{"compound": "Si(100)-(2×1), with one Cl on each dimer atom versus methylated amorphous SiO2 (a model of SiOCH), with 2.8 Si-CH3 and 1.4 OH per nm²", "system": "initial uptake of tricarbonyl(2,3-dimethylbutadiene)ruthenium with no inhibitor, P_prec = 10 Pa", "method": "transition-state theory on optB88-vdW//r²SCAN+rVV10 (no better than guessing on published processes)", "remark": "r2SCAN+rVV10 missed its lab check on sticking probabilities; first steps on ideal surfaces, not a film's selectivity; one patch of a glass that a learned potential made; the slab may have a lower form; this approach missed its lab check on selectivity; uptake on Cl-terminated Si may be too low; uptake on SiOCH may be too low", "log10(uptake rate on Cl-terminated Si / uptake rate on SiOCH) at 150 °C": -6.6}